First-principles data

| crystal | symmetry | case | functional | remark | result | observed |
|---|---|---|---|---|---|---|
| AlHf5 | P-62m, No. 189 | - | PBEsol | - | density of states within about 0.2 eV of the Fermi energy 0.668 states/eV per atom | - |
| B2 CuTi | Pm-3m, No. 221 | - | PET-OMat-S (machine-learned potential) | - | compression modulus 123 GPa | - |
| Sn2TiO4 | P42/mbc | +3% uniaxial strain along [110], other dimensions held | PET-OMAD-S (machine-learned potential) | - | E(ε) − E(0) 4.545 meV per atom; σ_uniaxial (tensile > 0) 3.017 GPa | - |
| Fe2NbNi8 | C2/m, No. 12 | - | PET-OMat-S (machine-learned potential) | - | lowest zone-centre optic mode frequency (negative when imaginary) 135.0 1/cm | - |
| Ag3Br6ClI2 | C2/m, No. 12 | - | HSE06 | - | calculated E_gap 1.28 eV | - |
| Ge2SeTe | - | free-standing 2D crystal | PBEsol | - | electron effective mass m* 0.09 m_e | - |
| C4VWZr2 | R-3m, No. 166 | - | MACE-MPA-0 (machine-learned potential) | - | arithmetic mean of the Voigt and Reuss shear moduli 170.8 GPa; modulus of elasticity (Hill average) 432.6 GPa; elastic constant C11 508.8 GPa; elastic constant C12 173.2 GPa; elastic constant C13 228.1 GPa; elastic constant C33 506.9 GPa | - |
| Zn7Cu | Fmmm | - | LDA | doubtful: it relaxed to a cell whose proportions differ from the given one's by over 8%; without LO-TO splitting | highest Γ-point phonon frequency 252 1/cm | - |
| rock salt HLi | - | - | HSE06@PBE | - | calculated smallest valence-to-conduction band gap at the same k-point 3.976 eV | - |
| HgSe3Te3Zn5 | P3m1, No. 156 | under 1.5 GPa | MACE-MPA-0 (machine-learned potential) | - | average volume per atom 27.1 Å3/atom | - |
| In2O3 | C2/m, No. 12 | biaxially strained by +3% in the (001) plane, cell otherwise fixed | r2SCAN | doubtful | harmonic average of the effective mass of holes over crystal directions 1.575 m_e | - |
| CrB-type GeY | Cmcm, No. 63 | - | HISS | - | speed of sound (shear waves, polycrystal) 3.292 km/s; Debye temperature from elastic constants 383.4 K | - |
| Al3AuHf3Rh2 | P-62m, No. 189 | - | SCAN | - | density of states within about 0.2 eV of the Fermi energy 0.279 states/eV per atom | - |
| AlAsGaP | Pmm2, No. 25 | - | HSE06 | - | calculated smallest valence-to-conduction band gap at the same k-point 2.154 eV; median of the optical transition energies 5.145 eV | - |
| Mo3Nb2Ti | Cmmm, No. 65 | (010) plane strained biaxially by +1.5% | r2SCAN | - | first-shell Mo bond distance (max.) 2.811 Å; strain perpendicular to the (010) plane -2.055 % | - |
| HfSnO4 | P-4m2 | at 9 GPa | HSE06 | - | calculated smallest valence-to-conduction band gap at the same k-point 3.748 eV | - |
| Ag2MgO4Si | I-4, No. 82 | - | PBEsol | - | electron effective mass m* 0.35 m_e | - |
| Hf2NbSe3Te3 | P3m1, No. 156 | (0001) plane strained biaxially by +2% | r2SCAN+rVV10 | - | average volume per atom 27.4 Å3/atom | - |
| Fe2Co4AlSi | P4/nmm | - | PBEsol | - | net magnetic moment μ 1.31 Bohr magnetons per atom | Co2FeAl0.5Si0.5 (alloy, Heusler, Fm-3m): saturation moment per atom 1.38 μB (epitaxial film, SQUID magnetometry) |
| HgNaSe | C2/m, No. 12 | +2% axial strain in the [001] direction | HSE06 | - | calculated smallest valence-to-conduction band gap at the same k-point 2.012 eV; harmonic average of the effective mass of holes over crystal directions 0.483 m_e | - |
| PdPtS6Sn2 | Cm, No. 8 | - | r2SCAN+rVV10 | - | average volume per atom 23.4 Å3/atom | - |
| Cl6CsIrZn | P312, No. 149 | - | SevenNet-l3i5+D3(BJ) (machine-learned potential) | - | compression modulus 24 GPa | - |
| Al2MgO4 | R3m, No. 160 | -2.4% axial strain in the [11-20] direction | HSEsol | - | calculated E_gap 6.71 eV | - |
| Co2Ta3V | Fmm2, No. 42 | +0.5% axial strain in the [001] direction | MACE-MPA-0 (machine-learned potential) | - | average volume per atom 15.0 Å3/atom | - |